Relaxed structures from a DFT study of interstitial Li at the 90° Shockley partial in Si (Fd-3m)

They can include metastable forms and reference structures, such as a clean host or a free molecule. Learned potentials proposed many of the starting structures, and made any amorphous part.

The defect in the dipole's cell (LiSi576, charge -1), relaxed in r2SCAN:
577
Lattice="18.8602 -18.9094 0.0129 21.0645 18.9094 -0.0214 0 0 15.3992" pbc="T T T"
Si 19.638 -16.151 0.022
Si 21.827 -15.349 0.023
Si 15.064 -12.997 0.018
Si 21.733 -12.992 0.017
Si 17.285 -12.206 0.02
Si 23.919 -12.162 0.016
Si 10.549 -9.855 0.019
Si 17.249 -9.843 0.016
Si 23.889 -9.82 0.012
Si 19.473 -9.06 0.015
Si 19.498 -6.703 0.015
Si 26.11 -6.697 0.004
Si 8.261 -5.88 0.013
Si 15.061 -5.899 0.009
Si 21.721 -5.913 0.012
Si 28.325 -5.933 0.025
Si 21.815 -3.56 0.012
Si 28.364 -3.585 0.034
Si 8.188 -3.507 0.002
Si 15.163 -3.536 0.009
Si 3.678 -2.757 0.023
Si 17.43 -2.761 0.008
Si 24.044 -2.775 0.005
Si 17.742 -0.415 0.016
Si 1.08 0.396 0.033
Si 19.972 0.397 -0.003
Si 20.273 2.742 0.009
Si 34.014 2.707 0.019
Si 7.342 2.791 0.005
Si 13.753 2.889 0.021
Si 22.516 3.547 0.007
Si 36.224 3.549 0.008
Si 15.965 3.597 0.01
Si 16.022 5.934 0.013
Si 22.627 5.904 0.006
Si 29.362 5.882 0.021
Si 18.234 6.704 0.006
Si 24.866 6.686 0.008
Si 31.615 6.657 0.002
Si 11.639 9.061 -0.006
Si 18.25 9.051 0.008
Si 24.898 9.051 0.005
Si 13.846 9.821 0.028
Si 20.458 9.846 0.001
Si 27.13 9.836 0.016
Si 20.421 12.202 -0.001
Si 27.106 12.21 0.004
Si 16.016 12.933 -0.007
Si 22.63 12.994 -0.002
Si 22.534 15.353 -0.004
Si 18.1 16.129 -0.007
Si 3.347 -0.398 0.084
Si 7.632 0.428 0.076
Si 29.325 3.495 0.052
Si 13.82 12.155 0.06
Si 30.586 -2.869 0.158
Si 13.356 0.606 0.266
Si 31.166 -0.639 0.67
Si 11.142 0.615 1.259
Si 33.36 -0.607 1.674
Si 11.72 -3.426 1.81
Si 10.584 2.866 1.763
Si 16.32 -16.148 1.946
Si 18.521 -15.346 1.948
Si 18.416 -12.991 1.942
Si 25.022 -12.959 1.927
Si 13.892 -12.252 1.941
Si 20.624 -12.2 1.941
Si 13.886 -9.862 1.933
Si 20.585 -9.846 1.937
Si 27.179 -9.819 1.91
Si 16.122 -9.065 1.943
Si 29.398 -9.096 1.929
Si 9.43 -9.036 1.946
Si 22.793 -9.045 1.938
Si 29.388 -6.775 1.937
Si 16.155 -6.691 1.945
Si 22.814 -6.696 1.936
Si 9.435 -6.634 1.934
Si 18.397 -5.913 1.941
Si 25.029 -5.912 1.929
Si 11.683 -5.824 1.873
Si 18.502 -3.553 1.944
Si 25.11 -3.561 1.931
Si 33.739 -2.903 1.932
Si 20.745 -2.756 1.935
Si 14.053 -2.705 1.913
Si 21.03 -0.408 1.918
Si 27.58 -0.43 1.888
Si 23.285 0.399 1.88
Si 37.709 0.402 1.921
Si 16.98 2.749 1.94
Si 23.622 2.741 1.921
Si 4.075 2.761 1.938
Si 32.731 3.393 1.931
Si 19.206 3.542 1.936
Si 25.906 3.504 1.929
Si 6.227 3.608 1.909
Si 12.72 3.726 1.926
Si 32.718 5.807 1.925
Si 19.307 5.896 1.932
Si 25.991 5.877 1.923
Si 12.739 6.034 1.934
Si 14.955 6.734 1.938
Si 21.53 6.696 1.93
Si 8.34 6.767 1.866
Si 28.268 9.038 1.94
Si 14.953 9.062 1.949
Si 21.56 9.056 1.929
Si 17.154 9.842 1.933
Si 23.784 9.848 1.929
Si 17.115 12.185 1.932
Si 23.756 12.212 1.927
Si 19.307 12.985 1.926
Si 25.98 13.011 1.93
Si 19.207 15.336 1.919
Si 21.393 16.141 1.92
Si 21.08 18.5 1.931
Si 31.584 -6.016 2.023
Si 4.833 -3.533 1.953
Si 27.328 -2.788 1.956
Si 7.058 -2.705 1.96
Si 14.538 -0.379 2.012
Si 4.479 0.414 2.005
Si 16.754 0.396 1.965
Si 30.383 2.653 2.032
Si 28.245 6.644 1.969
Si 31.563 -3.69 2.096
Si 6.793 -0.338 2.111
Si 29.811 0.327 2.34
Si 11.242 -0.343 3.467
Si 34.253 0.341 3.693
Si 9.472 3.683 3.698
Si 26.08 -9.069 3.843
Si 12.771 -9.03 3.85
Si 12.788 -6.634 3.828
Si 10.661 -2.649 3.757
Si 24.28 -0.41 3.824
Si 36.564 -0.42 3.79
Si 26.49 0.385 3.782
Si 33.978 2.706 3.833
Si 13.696 2.779 3.832
Si 22.528 3.542 3.849
Si 36.204 3.532 3.839
Si 22.636 5.903 3.85
Si 9.45 6.008 3.768
Si 24.879 6.688 3.847
Si 24.914 9.062 3.848
Si 22.619 12.985 3.849
Si 22.516 15.341 3.845
Si 18.101 16.142 3.842
Si 19.644 -16.147 3.873
Si 21.831 -15.343 3.874
Si 15.057 -13.012 3.862
Si 21.729 -12.993 3.866
Si 17.28 -12.217 3.865
Si 23.922 -12.195 3.862
Si 10.546 -9.867 3.866
Si 17.251 -9.853 3.862
Si 23.88 -9.852 3.859
Si 19.475 -9.065 3.862
Si 19.504 -6.707 3.86
Si 26.075 -6.741 3.854
Si 28.291 -6.038 3.856
Si 15.045 -5.874 3.867
Si 21.725 -5.909 3.859
Si 8.322 -5.801 3.867
Si 28.307 -3.729 3.866
Si 21.825 -3.556 3.854
Si 34.809 -3.615 3.885
Si 15.121 -3.5 3.874
Si 8.313 -3.387 3.858
Si 3.653 -2.766 3.868
Si 24.048 -2.76 3.851
Si 17.408 -2.749 3.87
Si 3.334 -0.405 3.875
Si 17.725 -0.403 3.927
Si 1.101 0.404 3.851
Si 13.439 0.421 3.904
Si 19.988 0.392 3.878
Si 20.284 2.741 3.857
Si 26.985 2.705 3.881
Si 7.298 2.893 3.861
Si 15.915 3.548 3.861
Si 29.36 5.827 3.914
Si 16 5.901 3.862
Si 31.605 6.641 3.857
Si 18.217 6.683 3.855
Si 11.644 6.771 3.855
Si 18.24 9.034 3.854
Si 11.634 9.092 3.862
Si 13.853 9.813 3.881
Si 20.448 9.836 3.854
Si 27.151 9.865 3.858
Si 13.833 12.136 3.914
Si 20.412 12.192 3.851
Si 27.148 12.256 3.85
Si 16.013 12.951 3.865
Si 30.446 -2.877 4.03
Si 29.312 3.429 3.98
Si 7.707 0.603 4.128
Si 29.883 -0.632 4.551
Si 9.912 0.607 5.127
Si 27.667 -0.611 5.528
Si 10.451 2.851 5.631
Si 11.711 -3.436 5.742
Si 33.403 -0.435 5.72
Si 37.692 0.394 5.71
Si 8.355 6.748 5.718
Si 21.099 18.508 5.747
Si 16.293 -16.156 5.79
Si 18.503 -15.358 5.796
Si 18.406 -13 5.793
Si 25.02 -12.944 5.8
Si 13.931 -12.209 5.787
Si 20.615 -12.21 5.792
Si 20.576 -9.855 5.79
Si 13.905 -9.834 5.774
Si 27.186 -9.828 5.763
Si 16.138 -9.053 5.785
Si 22.784 -9.06 5.783
Si 29.392 -9.064 5.797
Si 9.428 -9.044 5.792
Si 16.168 -6.688 5.782
Si 22.798 -6.714 5.785
Si 29.383 -6.741 5.805
Si 9.434 -6.645 5.789
Si 31.59 -6.003 5.847
Si 18.408 -5.912 5.784
Si 25.009 -5.941 5.779
Si 11.678 -5.832 5.766
Si 18.517 -3.556 5.783
Si 25.063 -3.606 5.781
Si 4.818 -3.55 5.784
Si 27.273 -2.894 5.771
Si 20.761 -2.756 5.782
Si 33.692 -2.798 5.787
Si 7.028 -2.708 5.774
Si 14.015 -2.699 5.822
Si 21.061 -0.411 5.792
Si 4.319 0.408 5.826
Si 16.594 0.402 5.849
Si 23.292 0.405 5.773
Si 16.968 2.743 5.788
Si 4.079 2.772 5.787
Si 23.607 2.75 5.781
Si 19.203 3.535 5.779
Si 25.871 3.535 5.783
Si 32.847 3.509 5.789
Si 6.236 3.63 5.804
Si 12.667 3.58 5.758
Si 12.706 5.926 5.766
Si 19.305 5.893 5.779
Si 25.978 5.898 5.781
Si 32.776 5.882 5.778
Si 14.921 6.691 5.787
Si 21.531 6.687 5.776
Si 28.229 6.669 5.809
Si 14.936 9.032 5.803
Si 21.56 9.047 5.776
Si 28.261 9.053 5.788
Si 17.145 9.812 5.779
Si 23.784 9.836 5.774
Si 17.117 12.154 5.776
Si 23.752 12.2 5.771
Si 19.302 12.984 5.774
Si 25.972 12.995 5.773
Si 19.209 15.342 5.77
Si 21.398 16.145 5.77
Si 31.564 -3.68 5.904
Si 6.529 -0.373 5.887
Si 30.624 2.68 5.888
Si 14.273 -0.339 5.95
Si 31.219 0.373 6.177
Si 9.817 -0.372 7.314
Si 26.753 0.34 7.544
Si 10.411 -2.68 7.6
Si 24.436 -0.413 7.642
Si 34.507 0.371 7.606
Si 9.468 3.675 7.591
Si 9.442 5.998 7.645
Si 19.637 -16.151 7.722
Si 21.826 -15.349 7.723
Si 15.063 -12.997 7.717
Si 21.733 -12.992 7.717
Si 17.284 -12.205 7.72
Si 23.919 -12.161 7.716
Si 10.546 -9.862 7.719
Si 17.251 -9.841 7.716
Si 23.889 -9.82 7.712
Si 12.778 -9.052 7.701
Si 19.475 -9.056 7.715
Si 26.097 -9.037 7.689
Si 12.809 -6.669 7.679
Si 19.503 -6.698 7.715
Si 26.11 -6.696 7.703
Si 8.26 -5.881 7.713
Si 15.061 -5.9 7.709
Si 21.727 -5.905 7.711
Si 28.323 -5.929 7.725
Si 28.361 -3.582 7.733
Si 34.798 -3.637 7.688
Si 8.187 -3.507 7.702
Si 15.163 -3.536 7.708
Si 21.83 -3.548 7.711
Si 3.678 -2.757 7.723
Si 17.432 -2.76 7.708
Si 24.06 -2.751 7.703
Si 17.744 -0.414 7.715
Si 36.717 -0.414 7.666
Si 1.08 0.396 7.733
Si 19.978 0.395 7.696
Si 20.273 2.742 7.708
Si 27.021 2.698 7.668
Si 34.007 2.706 7.716
Si 7.342 2.791 7.705
Si 13.753 2.89 7.72
Si 29.322 3.439 7.745
Si 22.519 3.545 7.706
Si 36.217 3.548 7.707
Si 15.965 3.598 7.71
Si 29.361 5.835 7.722
Si 16.022 5.934 7.712
Si 22.627 5.902 7.705
Si 31.604 6.649 7.701
Si 11.647 6.739 7.686
Si 18.234 6.704 7.705
Si 24.867 6.683 7.707
Si 24.898 9.049 7.705
Si 11.638 9.062 7.694
Si 18.25 9.051 7.707
Si 13.845 9.823 7.728
Si 20.458 9.846 7.701
Si 27.131 9.833 7.715
Si 20.421 12.202 7.699
Si 27.106 12.207 7.703
Si 16.013 12.937 7.691
Si 22.63 12.994 7.698
Si 22.534 15.353 7.695
Si 18.095 16.131 7.692
Si 3.347 -0.398 7.784
Si 7.632 0.428 7.775
Si 13.818 12.157 7.76
Si 30.577 -2.853 7.861
Si 13.355 0.607 7.966
Si 31.117 -0.608 8.365
Si 11.141 0.615 8.959
Si 33.325 -0.608 9.362
Si 11.72 -3.427 9.509
Si 10.584 2.866 9.463
Si 16.318 -16.148 9.644
Si 18.519 -15.347 9.647
Si 18.416 -12.991 9.641
Si 25.021 -12.959 9.626
Si 13.89 -12.254 9.64
Si 20.623 -12.2 9.64
Si 13.886 -9.863 9.633
Si 20.586 -9.845 9.637
Si 27.179 -9.818 9.61
Si 16.123 -9.065 9.642
Si 29.397 -9.094 9.63
Si 9.428 -9.038 9.645
Si 22.794 -9.043 9.638
Si 29.387 -6.773 9.636
Si 16.156 -6.691 9.644
Si 22.815 -6.694 9.635
Si 9.435 -6.636 9.633
Si 18.399 -5.911 9.64
Si 25.03 -5.908 9.629
Si 11.683 -5.824 9.573
Si 18.505 -3.55 9.644
Si 25.113 -3.557 9.629
Si 33.733 -2.898 9.63
Si 20.75 -2.754 9.633
Si 14.053 -2.705 9.612
Si 21.041 -0.405 9.616
Si 27.588 -0.425 9.589
Si 23.304 0.394 9.565
Si 37.706 0.401 9.615
Si 16.98 2.749 9.64
Si 23.626 2.739 9.621
Si 4.075 2.761 9.637
Si 32.723 3.39 9.631
Si 19.206 3.541 9.636
Si 25.911 3.5 9.615
Si 6.227 3.608 9.609
Si 12.72 3.726 9.625
Si 32.716 5.804 9.622
Si 19.307 5.896 9.631
Si 25.992 5.873 9.622
Si 12.738 6.034 9.634
Si 14.955 6.734 9.637
Si 21.53 6.696 9.629
Si 8.34 6.768 9.565
Si 28.267 9.033 9.639
Si 14.953 9.062 9.648
Si 21.56 9.055 9.629
Si 17.154 9.842 9.631
Si 23.784 9.847 9.627
Si 17.114 12.185 9.628
Si 23.756 12.212 9.626
Si 19.306 12.985 9.624
Si 25.98 13.01 9.628
Si 19.206 15.336 9.616
Si 21.392 16.141 9.618
Si 21.078 18.5 9.628
Si 31.581 -6.012 9.724
Si 4.833 -3.533 9.652
Si 27.329 -2.782 9.659
Si 7.058 -2.705 9.66
Si 14.537 -0.379 9.711
Si 4.479 0.414 9.704
Si 16.753 0.396 9.663
Si 30.376 2.652 9.73
Si 28.248 6.637 9.659
Si 31.557 -3.686 9.793
Si 6.793 -0.338 9.811
Si 29.783 0.35 10.02
Si 11.241 -0.343 11.167
Si 34.252 0.337 11.37
Si 9.472 3.683 11.398
Si 26.08 -9.068 11.542
Si 12.771 -9.029 11.549
Si 12.788 -6.633 11.527
Si 24.047 -2.76 11.549
Si 10.66 -2.648 11.457
Si 24.275 -0.41 11.524
Si 36.565 -0.42 11.485
Si 1.101 0.404 11.548
Si 26.483 0.388 11.475
Si 33.978 2.703 11.527
Si 13.696 2.779 11.531
Si 22.529 3.541 11.546
Si 36.204 3.531 11.539
Si 22.636 5.903 11.55
Si 9.45 6.008 11.467
Si 24.878 6.688 11.544
Si 24.914 9.062 11.547
Si 20.412 12.192 11.55
Si 27.148 12.256 11.549
Si 22.619 12.985 11.548
Si 22.516 15.341 11.543
Si 18.102 16.142 11.54
Si 19.644 -16.147 11.572
Si 21.831 -15.343 11.574
Si 15.056 -13.013 11.56
Si 21.729 -12.993 11.566
Si 17.28 -12.217 11.564
Si 23.922 -12.194 11.561
Si 10.546 -9.866 11.565
Si 17.251 -9.853 11.562
Si 23.88 -9.851 11.559
Si 19.474 -9.065 11.561
Si 19.503 -6.707 11.56
Si 26.075 -6.74 11.553
Si 28.291 -6.036 11.558
Si 15.045 -5.874 11.567
Si 21.725 -5.909 11.559
Si 8.322 -5.801 11.567
Si 28.305 -3.726 11.566
Si 21.825 -3.556 11.555
Si 34.811 -3.618 11.576
Si 15.122 -3.5 11.573
Si 8.313 -3.387 11.557
Si 3.653 -2.766 11.567
Si 17.409 -2.749 11.569
Si 3.334 -0.406 11.573
Si 17.725 -0.403 11.624
Si 13.439 0.421 11.603
Si 19.988 0.392 11.573
Si 20.283 2.741 11.558
Si 26.984 2.707 11.575
Si 7.297 2.893 11.56
Si 15.915 3.548 11.56
Si 29.359 5.835 11.613
Si 16.001 5.9 11.561
Si 31.605 6.642 11.554
Si 18.217 6.683 11.555
Si 11.644 6.771 11.555
Si 18.24 9.034 11.552
Si 11.634 9.091 11.561
Si 13.854 9.812 11.58
Si 20.448 9.836 11.553
Si 27.15 9.866 11.555
Si 13.834 12.135 11.61
Si 16.014 12.949 11.562
Si 30.443 -2.87 11.729
Si 29.311 3.438 11.672
Si 7.707 0.603 11.827
Si 29.889 -0.613 12.229
Si 9.912 0.606 12.827
Si 27.652 -0.608 13.222
Si 10.451 2.851 13.33
Si 11.711 -3.435 13.442
Si 33.455 -0.449 13.415
Si 37.694 0.394 13.406
Si 8.355 6.748 13.418
Si 21.1 18.508 13.445
Si 16.295 -16.157 13.489
Si 18.504 -15.358 13.495
Si 18.406 -13 13.493
Si 25.02 -12.944 13.499
Si 13.933 -12.21 13.486
Si 20.616 -12.21 13.492
Si 20.576 -9.855 13.489
Si 13.904 -9.835 13.473
Si 27.186 -9.828 13.463
Si 16.137 -9.055 13.485
Si 22.784 -9.061 13.483
Si 29.393 -9.066 13.497
Si 9.429 -9.041 13.491
Si 16.166 -6.689 13.481
Si 22.798 -6.715 13.485
Si 29.385 -6.742 13.504
Si 9.435 -6.642 13.488
Si 31.593 -6.007 13.544
Si 18.406 -5.914 13.484
Si 25.009 -5.941 13.478
Si 11.678 -5.831 13.466
Si 18.514 -3.559 13.482
Si 25.061 -3.605 13.48
Si 4.818 -3.55 13.483
Si 27.274 -2.895 13.476
Si 20.756 -2.759 13.481
Si 33.7 -2.814 13.485
Si 7.028 -2.708 13.474
Si 14.016 -2.699 13.522
Si 21.049 -0.413 13.491
Si 4.319 0.408 13.525
Si 16.594 0.403 13.548
Si 23.273 0.409 13.462
Si 16.969 2.743 13.488
Si 4.079 2.772 13.486
Si 23.603 2.751 13.482
Si 19.202 3.535 13.479
Si 25.866 3.54 13.47
Si 32.86 3.508 13.492
Si 6.236 3.63 13.504
Si 12.667 3.579 13.458
Si 12.707 5.926 13.465
Si 19.305 5.894 13.479
Si 25.976 5.902 13.481
Si 32.776 5.884 13.475
Si 14.921 6.69 13.487
Si 21.531 6.688 13.475
Si 28.224 6.682 13.5
Si 14.936 9.031 13.501
Si 21.56 9.048 13.475
Si 28.26 9.062 13.487
Si 17.145 9.811 13.479
Si 23.784 9.836 13.474
Si 17.118 12.153 13.474
Si 23.752 12.2 13.471
Si 19.303 12.984 13.473
Si 25.972 12.996 13.472
Si 19.211 15.341 13.467
Si 21.399 16.145 13.469
Si 31.567 -3.683 13.595
Si 6.528 -0.373 13.587
Si 14.274 -0.339 13.649
Si 30.628 2.694 13.577
Si 31.277 0.36 13.835
Si 9.818 -0.371 15.014
Li 29.123 0.878 15.206
Si 10.411 -2.68 15.3
Si 24.363 -0.437 15.346
Si 26.649 0.333 15.254
Si 34.525 0.375 15.31
Si 9.468 3.675 15.291
Si 9.442 5.998 15.344
Si 12.781 -9.048 15.4
Si 26.097 -9.038 15.388
Si 12.81 -6.667 15.378
Si 34.804 -3.641 15.39
Si 36.731 -0.414 15.368
Si 26.996 2.713 15.369
Si 11.648 6.738 15.385
